germanium-III, substitutional Co atom (Co_Ge) (site 1 of 2), on 1 of 48 sublattice sites / r2SCAN meta-GGA / computed E_gap (HOMO-LUMO) 0.000 eV
tantalum monoarsenide [I41md, tetragonal], Ti replacing Ta (Ti_Ta), on 1 of 18 sublattice sites / HSE06 hybrid DFT / computed E_gap (HOMO-LUMO) 0.000 eV
YLuN2 [P-3m1, trigonal], S replacing N (S_N) (next to 6 Y), 16.7% S substitution / SG4 / computed E_gap (HOMO-LUMO) 0.000 eV
ordered Sc0.25Al0.75N [Amm2, orthorhombic], C replacing N (C_N) (next to 4 Al), on 1 of 32 sublattice sites / DD-RSH-CAM / computed E_gap (HOMO-LUMO) 2.491 eV / cell spin magnetic moment 1 Bohr magnetons / highest spin magnetic moment among all atomic sites 0.331 Bohr magnetons
Cd2HgSeTe2 [P3m1, trigonal] / r2SCAN+D3(BJ) / computed E_gap (HOMO-LUMO) 0.155 eV
Sc6WSb2 [P31m], neutral Sc vacancy (11-fold site), 27-atom cell / HSE06 hybrid DFT / computed E_gap (HOMO-LUMO) 0.000 eV
chalcopyrite zinc silicon diphosphide, Fe replacing Si (Fe_Si), on 1 of 8 sublattice sites / DFT (PBEsol) / computed E_gap (HOMO-LUMO) 0.185 eV
Pb3Sn3SeTe5 [P2/m, monoclinic], In replacing Pb (In_Pb) (next to 6 Te), on 1 of 6 sublattice sites / BEEF-vdW / computed E_gap (HOMO-LUMO) 0.000 eV
Pb4SnSe5 [C2/m, monoclinic], neutral Se vacancy (V_Se) (site 2 of 3), 30-atom host supercell / AM05 / computed E_gap (HOMO-LUMO) 0.164 eV
Ba3SeF3 [R-3, rhombohedral], Te replacing Se (Te_Se), on 1 of 4 sublattice sites / CAM-B3LYP / computed E_gap (HOMO-LUMO) 3.236 eV
Sc4CoSb [C2/c, monoclinic] / HSE06 hybrid DFT / computed E_gap (HOMO-LUMO) 0.000 eV
dichlorobis(hydrazine)manganese(II) [C2/m, monoclinic], neutral Mn-on-Cl antisite defect (Mn_Cl), 30-atom host supercell / DD-r2SCANH / computed E_gap (HOMO-LUMO) 1.899 eV / cell spin magnetic moment 14 Bohr magnetons / highest spin magnetic moment among all atomic sites 4.621 Bohr magnetons